Simulation summary

PBEsol predicts that Bi substituting for Te (site 5 of 5) in SnGe4Te5 (Cm) (1 in 15) has a lattice parameter along the a axis of 7.522 Å, a b lattice parameter of 4.195 Å, a cell parameter along the c axis of 17.31 Å, an avg. dopant–NN distance (6 neighbors) of 2.957 Å and an atomic volume change ΔΩ/Ω0 of -0.259 %.
r2SCAN+rVV10 gives tetragonal RhCo₄Ga₅ (P4/mmm) a density of electronic states g(E) within roughly 0.4 eV on either side of the Fermi level of 0.427 states/eV per atom, an electron spin polarization in an energy window around EF of 15.33 % and a largest local spin magnetic moment μ_spin of 0.637 Bohr magnetons.
r2SCAN+D4 predicts that corundum-type In₂S₃ has a computed lowest direct band-gap energy E_dir of 1.318 eV. Experiment gives In2S3 (β, I41/amd) a smallest direct gap of 2.03 eV (300 K, optical).
SevenNet-0 (machine-learned potential) predicts that orthorhombic HfGaAl₂ (Fmmm) has a mean atomic volume of 17.5 Å³/atom.
LDA gives orthorhombic GeAs₂ (Pbam) a computed bandgap energy of 0.55 eV. As measured, it has a band gap of 1.06 eV (orthorhombic GeAs2 type).
PET-OMat-S+D3(BJ) (machine-learned potential) gives orthorhombic CdMg₂HgS₃Se (Amm2) a mean atomic volume of 24.7 Å³/atom.
r2SCAN predicts that the (100) facet of tetragonal FeCoPd₂ (I4/mmm) (7.5 Å thick layer) has a magnetic moment per atom of 1.50 μB per atom.
MS1 gives the (10-11) facet of trigonal Mg₂PbF₆ (P-31m) (10.3 Å thick layer) an IP of 7.57 eV.
r2SCAN gives the (10-10) facet of rhombohedral SrAu₂Cu (R-3m) (5.1 Å thick layer) a mean nearest-neighbour (NN) spacing of 2.692 Å, a separation of the film's two opposite outermost atomic planes of 4.391 Å and a minimum interatomic distance of 2.538 Å.
PBEsol gives the (001) facet of cubic BaIr₂ (P4₃32) (5.0 Å thick layer) a density of electronic states g(E) within roughly 0.2 eV on either side of the Fermi level of 0.946 states/eV per atom.
r2SCAN+SOC gives the (110) facet of tetragonal Pt₈Pd (I4/mmm) (17.6 Å thick layer) (remark: doubtful: it includes the strain energy of another functional's geometry) a surface energy γ of 2.05 J/m^2.
HISS+SOC predicts that orthorhombic Nb₄VTl (Amm2) has a computed bandgap energy of 0.00 eV.